Computed values

Q: What does r2SCAN meta-GGA give for an O atom (bonded to 2 Ga and 1 Zn; to 2 Ga and 2 Zn without the defect; 2.74 Å from the defect) at an O vacancy holding two H (charge 0; as two H on metals; the missing O was bonded to 1 In and 2 Ga; nearest metals Ga at 2.0 Å, Ga at 2.0 Å, In at 2.4 Å, Zn at 2.9 Å and Zn at 3.0 Å) in amorphous InGaZnO4 (remark: such values missed their lab check; a learned potential made the glass)?
A: The ¹⁷O quadrupolar coupling constant C_Q is 3.55 MHz and the electric field gradient asymmetry parameter is 0.41.